Calculated properties

Formula & Symmetry & System & Method & Remark & Density of states within about 0.4 eV of the Fermi energy [states/eV per atom] \\
\hline
Hf₅Ga₂Sb & #69 & - & HISS & - & 0.749 \\
WOBr₂I₂ & #12 & bromine-site sulfur, 25% S-doped & optPBE-vdW & doubtful & 0.648 \\